Calculated properties

| crystal | symmetry | case | theory | remark | result |
|---|---|---|---|---|---|
| 1T-silicon ditelluride | - | selenium replacing silicon (Se_Si), doped with 11.1% selenium | DFT (LDA) | - | D(E) averaged from about 0.4 eV below to about 0.4 eV above EF 0.463 states/eV per atom |
| HfTi5Ga6 (001) surface | Immm | slab thickness = 17.9 Å | DFT (r2SCAN) | - | workfunction 4.04 eV |
| InAlS2Se | Cmc2_1 | - | PET-OMAD-S+D3(BJ) (machine-learned potential) | - | formation energy per atom -0.82 eV/atom |
| Sr2Au4CuSi3 | P-4m2 | - | DFT-PBEsol | - | D(E) averaged from about 0.4 eV below to about 0.4 eV above EF 0.354 states/eV per atom |
| MnHfAs2O8 | I-4m2 | neutral O vacancy (3-fold site), 36-atom cell, from the pure elements | DFT (r2SCAN) | not the ground state | energy of formation 2.43 eV |
| ordered Hf0.5Ti1.5C | P-3m1 | - | mBEEF | - | D(E) averaged from about 0.4 eV below to about 0.4 eV above EF 0.760 states/eV per atom |
| PtHg | P4/mmm | (110) surface, 4.2 Å film | DFT (r2SCAN) | - | workfunction 4.94 eV |
| IrRhP4 | Pc | - | GW (G0W0 from r2SCAN) | - | median of the energy distribution of optical transitions 4.542 eV |
| Cd5HgTe6 (100) surface | C2 | slab thickness = 20.7 Å | DFT-PBEsol | - | E_surf 0.30 J/m² |
| LaY2IrO7 | Cmcm | - | DFT-PBEsol | - | D(E) averaged from about 0.4 eV below to about 0.4 eV above EF 0.376 states/eV per atom; spin polarization P close to the Fermi level -26.54 %; largest atomic spin magnetic moment 0.905 μ_B |
| α-tin | - | tungsten on a lattice site (W_Sn), substitution level 1/32 | DFT-PBEsol | doubtful: a missing or small moment may come from starting with too little spin, or none | D(E) averaged from about 0.4 eV below to about 0.4 eV above EF 0.268 states/eV per atom |
| KInH | R-3m | - | PET-MAD-S 1.6 (machine-learned potential) | - | average volume per atom 25.9 Å³ per atom |
| Au3In4Bi3 (11-20) surface | P3m1 | slab thickness = 6.7 Å | r2SCAN+SOC | doubtful: it includes the strain energy of another functional's geometry | E_surf 0.39 J/m² |
| Fe4Pt3Ni (110) surface | P4/mmm | slab thickness = 7.5 Å | DFT (LDA) | doubtful: it includes the strain energy of another functional's geometry | E_surf 2.99 J/m² |
| ordered Mo0.25W0.75Te2 | Pm | - | HSE06+D3(BJ) | - | formation energy per atom -0.18 eV/atom |
| KZnP (11-20) surface | P6_3/mmc | slab thickness = 10.1 Å | DFT (LDA) | - | ionization potential 4.18 eV |